Task: estimate the DFT (r2SCAN) result for Ir2ZrY4 [C2/c].
Answer: enthalpy of formation -0.68 eV per atom